Computed values

## Mg at the Σ13 (431)[-111] symmetric tilt grain boundary in fcc Cu, one solute atom per 0.98 nm²
DFT (r2SCAN) results
remark: this method missed its lab check
segregation energy from a substitutional site in bulk Cu (negative if bound) (most stable site): -0.76 eV